PBEsol on HSE06 geometries gives a pair made of a N dopant on an O site and a F dopant on an O site in cubic Y2O3 (charge +1, spin 1/2, about C1 symmetry, nucleus: Y with 5 O at 2.21 to 2.32 Å and 1 N at 2.48 Å, 2.48 Å from the atom with the most spin) (remark: the isotropic part lacks core polarization) an isotropic HFCC of ⁸⁹Y of -10.6 MHz and an Y-89 axial HFCC b (A∥ = a_iso + 2b) of -6.49 MHz.